Computed values

Crystal & System & Theory & Remark & Vertical optical ionization energy, electron to the conduction band, initial charge state -2 [eV] \\
\hline
baddeleyite-type HfO2 & Sc-H pair (Sc_Hf–H_i), total spin moment of 1 μB in the -1 charge state and 0 μB in the -2 charge state & HSE06 & one charge is never the lowest (negative U); the pair isn't bound at some charges; such energies were too low in their lab check & 4.47 \\